Simulation summary

[HSE06 on r2SCAN geometries] α-Ga2O3:Mo (R-3c) with Mo_Ga on 6.25% of Ga sites, 2.6×10²¹ cm⁻³, periodic array of neutral dopants, at the undoped r2SCAN lattice, no spin-orbit coupling (remark: not checked against measurements): magnetic moment per dopant = 3 μB, magnetic moment on Mo = 2.52 μB, magnetic moment on Mo's neighbors = 0.10 μB
[TASK on r2SCAN geometries] C-substituted cubic BN (F-43m) ([C] = 1.3×10²¹ cm⁻³, 1.56% of N sites), periodic array of neutral dopants, at the undoped r2SCAN lattice, site symmetry 3m, no spin-orbit coupling (remark: not checked against measurements; another form is close in energy, and other methods may prefer it): magnetic moment per dopant = 1 μB, magnetic moment on C = 0.25 μB, magnetic moment on C's neighbors = 0.09 μB
[HSE06 on r2SCAN+rVV10 geometries] γ-InSe (R3m) with 6.25 % of the In atoms substituted by Sn, i.e. 1.1×10²¹ Sn per cm³, bulk layered crystal, periodic array of neutral dopants, site beside 3 Se and 1 In (in its layer's upper half, along z), at the undoped r2SCAN+rVV10 lattice, site symmetry 3m, no spin-orbit coupling (remark: not checked against measurements; another form is close in energy, and other methods may prefer it; unreliable, as the coarse k-mesh may polarize the carriers falsely; its carriers are neither clearly free nor bound): magnetic moment per dopant = 0.69 μB, magnetic moment on Sn = 0.12 μB, magnetic moment on Sn's neighbors = 0.28 μB
[TASK on r2SCAN geometries] MgZnO2 (Pmc2₁) with 12.5% W substitution for Zn (2.6×10²¹ cm⁻³), ordered alloy, periodic array of neutral dopants, at the undoped r2SCAN lattice, site symmetry m, no spin-orbit coupling (remark: not checked against measurements; the host is distorted throughout the cell; another form is close in energy, and other methods may prefer it): magnetic moment per dopant = 2 μB, magnetic moment on W = 1.60 μB, magnetic moment on W's neighbors = 0.03 μB
[LAK on r2SCAN geometries] AlSb (F-43m) with C on 6.25% of the Al sites (1.1×10²¹ cm⁻³), periodic array of neutral dopants, at the undoped r2SCAN+rVV10 lattice, no spin-orbit coupling (remark: not checked against measurements): magnetic moment per dopant = 0.88 μB, magnetic moment on C = 0.08 μB, magnetic moment on C's neighbors = 0.31 μB